| Crystal | Case | Functional | Remark | Result |
|---|---|---|---|---|
| α-cristobalite SiO2(101) surface with 4.9 single silanol groups per nm² | band of the O-H stretch of weakly hydrogen-bonded OH bonded to Si (one mode per cell) at the reacting site after the step O-HfCl3* + H2S → O-HfCl2(SH)* + HCl (earlier: HfCl4 binds at O-H and loses Cl as HCl), computational cell 1.6 nm² in area | rev-vdW-DF2 | such values missed their lab check in r2SCAN+rVV10; the product may have lower forms | harmonic wavenumber 3251 cm-1 |
| Si(110) with adsorbed H covering the rest of the surface | band of the Si-H stretch of SiH bonded to three Si (2 modes per cell) at the reacting site after the step Cl* + H* → HCl(g) (at two bonded surface atoms (Si-Cl and Ge-H)), computational cell 1.3 nm² in area | PBEsol | the product may have lower forms | harmonic wavenumber (intensity-weighted mean) 2081 cm-1 |
| β-Si3N4(0001) with 6.0 NH2 and 6.0 NH per nm² | band of the scissor of NH2 bonded to Si (3 modes per cell) at the reacting site before the step N-H* + HfCp(NMe2)3 → N-Hf(C5H5)(NMe2)2* + HNMe2, 1.5 nm² cell | rev-vdW-DF2 | such values missed their lab check in r2SCAN+rVV10 | harmonic wavenumber (intensity-weighted mean) 1480 cm-1 |
| monoclinic hafnium oxide | H_i-Nb_Hf pair, charge +1, C1 symmetry, local vibrational mode: the highest of 2, mainly a stretch of O-H | r2SCAN | - | harmonic wavenumber 3449 cm-1; harmonic wavenumber (D in place of the defect's H) 2509 cm-1; harmonic wavenumber (¹⁸O in place of ¹⁶O at an O 0.98 Å from the defect's H) 3438 cm-1 |